First-principles data

## Cd2Zn2S3Te in P3m1, no. 156
PET-OMAD-S (machine-learned potential) results
compression modulus: 57 GPa

## CaYNi2 in P4/mmm, no. 123
PET-OMat-S (machine-learned potential) results
compression modulus: 59 GPa

## InGa5Sb6 in Pmm2, no. 25
PBEsol results
compression modulus: 49 GPa

## V2MoAu in P4/mmm, no. 123
PBEsol results
compression modulus: 214 GPa

## Nb2Pd3Pt3 in C222, no. 21
PBEsol results
compression modulus: 255 GPa

## Cd3ZnS3Se in Pm
Stillinger-Weber (force field) results
compression modulus: 65 GPa

## Cd2ZrO4 in Pbam, no. 55
PBEsol results
compression modulus: 121 GPa

## IrPd in P-6m2, no. 187
HSE12 results
compression modulus: 285 GPa

## CoPt2Si6 in P-3m1, no. 164
PET-OMat-S (machine-learned potential) results
compression modulus: 150 GPa

## Cd4SSe2Te in Cmmm, no. 65
SevenNet-l3i5 (machine-learned potential) results
compression modulus: 59 GPa

## TaRuSi in Cmcm
MACE-MPA-0 (machine-learned potential) results
compression modulus: 250 GPa

## ScInSnAl in Pmmm, no. 47
PBEsol results
compression modulus: 72 GPa